First-principles data

compound; space group; case; theory; remark; result; experimental value
MgNi6Ga8; R-3; (10-11) surface, 11.2 Å film; r2SCAN-L; doubtful: it includes the strain energy of another functional's geometry; surface energy 1.55 J/m2; -
LaOSn; P4/nmm; -; SevenNet-0 (machine-learned potential); -; "elastic stiffness c44 4.77 GPa; νH 0.386"; -
AgBiIn; Immm; (1 0 0) slab, 8.3 Å film; HISS; doubtful; DOS near EF (about ±0.2 eV) 0.339 states/eV per atom; -
Co4FeNi4; I4/mmm; (0 0 1) slab, 3.5 Å film; DFT (LDA); -; magnetic moment per atom 1.43 μ_B/atom; -
Mn5Fe5Ga2; C2/m; Mo substituting for Fe (next to 3 Fe, 3 Ga and 6 Mn), 6.67% Mo; DFT-r2SCAN; doubtful; "DOS near EF (about ±0.4 eV) 0.844 states/eV per atom; near-EF spin polarization -13.62 %; total magnetic moment per cell 77.19 μB; maximum site-projected spin moment 3.149 μB"; -
Mg2MnS6Sc2; -; (110) thin film, about 10 Å thick (on the ordered crystal's own axes); DFT-HSE06; -; computed Eg 2.34 eV; -
Al2BaS4; P4/nbm; -; PET-MAD-S 1.6 (machine-learned potential); -; "elastic stiffness c44 20.23 GPa; νH 0.248; longitudinal sound speed in the polycrystalline material 4.658 km s⁻¹; speed of sound (shear waves, polycrystal) 2.695 km s⁻¹; Debye characteristic temperature from elastic data 301.4 K"; -
BiIn2O8Ru; Cmmm; neutral missing O atom (V_O) (next to 1 Bi, 1 In and 1 Ru), 24-atom cell; PBEsol+DMFT; -; "largest persistent d-electron local moment in the paramagnet 2.237 μB; largest instantaneous d-shell magnetic moment 2.596 μB"; -
antiperovskite Ca3OSn; -; -; MS1; -; formation energy per atom -1.66 eV/atom; -
Cr6AlP; Pm-3; Cu substituting for Cr, 1 in 24; DFT-r2SCAN; -; DOS near EF (about ±0.4 eV) 0.710 states/eV per atom; -
Ba3Cu2Pd2; C2/m; (0 1 0) slab, 10.9 Å film; HISS; doubtful: it includes the strain energy of another functional's geometry; surface energy 0.64 J/m2; -
chalcopyrite CdP2Sn; -; substitutional Hg on the Cd site (Hg_Cd), 1 in 8; SOGGA11; doubtful: it includes the strain energy of another functional's geometry; ΔE_sub 0.48 eV; -
Sr3SiCl2; C2/m; Te substituting for Cl, 1 in 10; DFT-HSE06; -; ΔE_sub 0.73 eV; -
Rh3Pt; P63/mmc; (0001) surface, 6.6 Å film; DFT-HSE06; -; DOS near EF (about ±0.2 eV) 1.047 states/eV per atom; -
CaO4SiSr; P21/m; neutral missing Si atom (V_Si), 28-atom cell; DFT-r2SCAN; -; "mean radial displacement of the defect's first coordination shell (positive outward) -0.237 angstrom; maximum host-atom displacement 1.331 angstrom"; -
FeGaPt3; C2/c; -; SevenNet-0 (machine-learned potential); -; "arithmetic mean of the Voigt and Reuss shear moduli 38.87 GPa; modulus of elasticity (Hill average) 109.4 GPa; νH 0.407; longitudinal sound speed in the polycrystalline material 3.942 km s⁻¹; speed of sound (shear waves, polycrystal) 1.560 km s⁻¹; Debye characteristic temperature from elastic data 214.4 K"; -
Ga2MoTi2; P4/mbm; -; DFT-PBEsol; doubtful: the cell is unstable against strain in DFT; "elastic stiffness c11 164.2 GPa; elastic stiffness c12 247.8 GPa; elastic stiffness c13 98.61 GPa; elastic stiffness c33 227.7 GPa; elastic stiffness c44 114.8 GPa"; -
beta-AuTi3; Pm-3n; substitutional Hf on the Au site (Hf_Au), 1 in 8; DFT-r2SCAN; -; ΔE_sub 2.75 eV; -
CaGeO3 perovskite; Pnma; substitutional Cr on the Ge site (Cr_Ge), 1 in 8; DFT-PBEsol; doubtful; computed max. energy gap near EF 1.063 eV; -
Ti3Cu4Al; Pmm2; Ge substituting for Al, 1 in 4; OFR2; -; DOS near EF (about ±0.4 eV) 0.630 states/eV per atom; -
Al7Ca3Cu2; C2/m; (1 0 0) slab, 9.0 Å film; MACE-MPA-0 (machine-learned potential); -; surface energy 0.89 J/m2; -
As2S3; C2; -; PBEsol+D3(BJ); doubtful: it includes the strain energy of another functional's geometry; formation energy per atom -0.18 eV/atom; As2S3 (amorphous): formation enthalpy = -66.9 kJ/mol, or -0.139 eV/atom (298.15 K)
Co2FeGa; Fm-3m; substitutional Ta on the Ga site (Ta_Ga), 1 in 8; DFT (LDA); -; "DOS near EF (about ±0.4 eV) 0.878 states/eV per atom; near-EF spin polarization -48.40 %; total magnetic moment per cell 38.67 μB; maximum site-projected spin moment 2.653 μB"; -
Nb4SiZn; P4/mcc; (1 0 1) slab, 7.8 Å film; r2SCAN+SOC; doubtful: it includes the strain energy of another functional's geometry; surface energy 2.43 J/m2; -
ordered Mg0.625Zn0.375O; I4/mmm; substitutional Cd on the Mg site (Cd_Mg) (site 2 of 2), 1 in 10; DFT-r2SCAN; doubtful; ΔE_sub 4.23 eV; -
CuRuZn2; P4/mmm; neutral missing Zn atom (V_Zn), 32-atom cell, from the pure elements; vdW-DF-cx; doubtful: it includes the strain energy of another functional's geometry; formation enthalpy 2.82 eV; -
BaFeNiP2; C2; -; DFT-r2SCAN; -; "a 5.489 angstrom; unit cell dimension b 12.36 angstrom; unit-cell edge length c 3.882 angstrom"; -
CoFe2NiPt2; P4mm; -; PET-OMat-S (machine-learned potential); -; lowest q = 0 optical phonon frequency ν_opt (minus sign if imaginary) 65.31 cm⁻¹; -
CrB-type ScSi; Cmcm; -; DFT-HSE06; -; computed Eg 0.00 eV; band gap = 0 eV (metallic, no gap)
Ag3Au; I4/mmm; neutral N interstitial (N_i), 32-atom cell; DFT-r2SCAN; doubtful; DOS near EF (about ±0.4 eV) 0.301 states/eV per atom; -
TlZnCl3; C2/m; (001) surface, 19.4 Å film; DFT-PBEsol; -; surface energy 0.05 J/m2; -
Ga2LaSc2; I4/mmm; -; DFT-PBEsol; -; DOS near EF (about ±0.4 eV) 1.034 states/eV per atom; -